{"compound": "rhombohedral ZnPrPO", "method": "r2SCAN", "modulus of elasticity in shear [GPa]": 56, "elastic modulus [GPa]": 141}
{"compound": "orthorhombic Sn4TeSe3", "space_group": "Pmn21", "method": "HSE06", "theoretical band gap E_g [eV]": 0.47}
{"compound": "hexagonal Pt5Ba (10-10) surface", "space_group": "P6/mmm", "method": "r2SCAN", "r²SCAN adsorption energy of H [eV]": -0.73, "E_ads of CO (r2SCAN) [eV]": -2.523, "r2SCAN adsorption energy of H relative to that of CO [eV]": 1.80}
{"compound": "Be15MoO16", "space_group": "Cm", "system": "(010) surface", "method": "r2SCAN", "surface energy per unit area [J/m2]": 0.94}